Computed values

Calculations on an O atom (bonded to 3 In; 3.21 Å from the defect) at interstitial H (charge -1; as H on metal; nearest metals Zn at 1.6 Å, Ga at 1.8 Å, Ga at 2.7 Å, In at 3.1 Å and Ga at 3.3 Å) in InGaZnO<sub>4</sub> in the amorphous phase with r2SCAN meta-GGA (remark: not checked against measurements; a learned potential made the glass; usually not the lowest form at this charge; without the cell's charged background, about 0.2 eV higher per unit of positive charge; with the core hole its sign may differ) yield an initial-state O 1s core-level binding energy shift relative to the O average in the defect-free film of -0.11 eV and a defect-induced initial-state shift in the O 1s binding energy of the same atom of -0.07 eV.